Compound & Space group & Functional & Electron effective mass [electron masses] \\
\hline
YBiMo$_{2}$N$_{6}$ & C2/c, No. 15 & MN15-L & 0.71 \\
Be$_{2}$GeSiAsP$_{3}$ & P1, No. 1 & DFT-PBEsol & 0.31 \\
Ag$_{3}$AuO$_{6}$ & P1, No. 1 & DFT-r2SCAN & 0.89 \\
InAl$_{3}$AsSb$_{3}$ & Cm, No. 8 & DFT-HSE06 & 0.12 \\